formula & space group & case & method & remark & result \\
\hline
Ti3Ru3Ni2Al2 & Amm2 & (010) surface, 6.2 Å film & WC & - & DOS within ~0.2 eV of EF 0.767 states/eV per atom \\
MnNi2Zn & Fm-3m & (110) surface, 4.0 Å film & DFT-PBEsol & - & DOS within ~0.2 eV of EF 0.474 states/eV per atom; largest single-site spin moment (m_max) 3.679 μB \\
Rh-Co-Al compound RhCoAl2 & Fm-3m & (110) facet, 8.2-Å-thick slab & MS-B86bl & - & DOS within ~0.2 eV of EF 0.573 states/eV per atom \\
Bi2SbTe & R-3m & (11-20) surface, 11.5 Å film & DFT-r2SCAN & doubtful & DOS within ~0.2 eV of EF 0.226 states/eV per atom \\
titanium hafnium niobium carbide TiHf2NbC4 & R3m & (11-20) facet, 6.4-Å-thick slab & DFT-PBEsol & - & DOS within ~0.2 eV of EF 0.427 states/eV per atom \\
Ti-In-Sn compound Ti5In2Sn & I4/mmm & (100) facet, 10.3-Å-thick slab & DFT-r2SCAN & - & DOS within ~0.2 eV of EF 1.043 states/eV per atom \\
Ca2Ni2Ge & - & (100) film, about 9 Å thick (on the ordered crystal's own axes) & vdW-DF-cx & doubtful & DOS within ~0.2 eV of EF 0.617 states/eV per atom \\
AuNi3Sn3 & Cm & (010) surface, 4.0 Å film & DFT-PBEsol & - & DOS within ~0.2 eV of EF 0.966 states/eV per atom \\
Sc-Ag-In compound Sc3AgIn2 & P4/mmm & (110) facet, 7.1-Å-thick slab & r²SCAN+SOC & doubtful & DOS within ~0.2 eV of EF 0.829 states/eV per atom \\
Ba-Ni compound BaNi3 & R-3m & (10-10) facet, 11.7-Å-thick slab & DFT-r2SCAN & - & DOS within ~0.2 eV of EF 0.994 states/eV per atom \\
titanium tin selenide TiSnSe4 & C2/m & nanosheet, 1L nanosheet & HSE12 & - & DOS within ~0.2 eV of EF 0.147 states/eV per atom \\
Hf6CN5(100) & C2/m & 20.3-Å-thick slab & DFT-r2SCAN & - & DOS within ~0.2 eV of EF 0.252 states/eV per atom \\
lanthanum yttrium phosphide LaY4P5 & Immm & (100) facet, 8.0-Å-thick slab & optB88-vdW & - & DOS within ~0.2 eV of EF 0.123 states/eV per atom \\
V-Ru compound V5Ru2 & C2/m & (001) facet, 13.1-Å-thick slab & BLYP & - & DOS within ~0.2 eV of EF 0.914 states/eV per atom \\
Ta-Pt compound TaPt & - & film, in (110) orientation,, thickness ≈ 9 Å, indexed as {11-22} in the underlying hexagonal cell, Pd substituted for the outermost Pt & HSE12 & - & DOS within ~0.2 eV of EF 0.441 states/eV per atom \\
NbWSi2C4 & P3m1 & (11-20) surface, 6.3 Å film & r²SCAN+SOC & - & DOS within ~0.2 eV of EF 0.173 states/eV per atom \\
Pd-Al compound Pd2Al & - & film, in (001) orientation,, ca. 15 Å thick & vdW-DF3-opt1 & doubtful & DOS within ~0.2 eV of EF 0.351 states/eV per atom \\
La-Pt-Pd-In compound LaPtPdIn & R3m & (11-20) facet, 4.6-Å-thick slab & DFT-HSE06 & doubtful & DOS within ~0.2 eV of EF 0.337 states/eV per atom \\
iridium platinum germanide IrPtGe2 & P2_1/m & (010) facet, 7.4-Å-thick slab & v2-sregTM & - & DOS within ~0.2 eV of EF 0.497 states/eV per atom \\
Ta-Mo compound Ta8Mo & I4/mmm & (101) facet, 12.3-Å-thick slab & DFT-PBEsol & doubtful & DOS within ~0.2 eV of EF 1.045 states/eV per atom \\
TaMn2Si & Fm-3m & - & DFT-HSE06 & - & DOS within ~0.2 eV of EF 0.439 states/eV per atom; spin polarisation near the Fermi level -100 %; largest single-site spin moment (m_max) 0.773 μB \\
Hf-Co-Al compound HfCoAl & P-62m & - & DFT (LDA) & - & DOS within ~0.2 eV of EF 0.717 states/eV per atom \\
Cr-Rh compound CrRh2 & I4/mmm & (101) facet, 12.9-Å-thick slab & r²SCAN+rVV10 & - & DOS within ~0.2 eV of EF 1.012 states/eV per atom \\
Zr-V-Ag compound ZrVAg & P4/nmm & (101) facet, 11.8-Å-thick slab & DFT-HSE06 & - & DOS within ~0.2 eV of EF 0.691 states/eV per atom \\